Computed values

When an In atom (with a share of the trapped electrons; neighbours O at 2.23, 2.29, 2.30 and 2.39 Å; nearest metal In at 3.07 Å; 1.78 Å from the defect) at an O vacancy with one H 2.2 Å away (charge -1; as H on metal; the missing O was bonded to 4 In; the metals nearest to the vacant site are In at 1.8 Å, In at 2.0 Å, In at 2.4 Å, In at 2.6 Å and In at 3.7 Å) in a-InGaZnO (In:Ga:Zn = 3:1:1) is calculated with r2SCAN (remark: a learned potential made the glass; it may ionize in a larger cell; metals trap two of the electrons, and in HSE06 such forms are almost never as stable as charge +1), the gain of s electrons in the atom's sphere (relative to the same atom without the defect) is 0.16.